First-principles data

## rutile SnO2 in P42/mnm, Re on Sn's site
r2SCAN meta-GGA results
net atomic charge of Re from Bader analysis, defect charge state +3: 3.14 e
net atomic charge of Re from Bader analysis, defect charge state +2: 2.91 e
net atomic charge of Re from Bader analysis, defect charge state +1: 2.64 e
net atomic charge of Re from Bader analysis, defect charge state 0: 2.33 e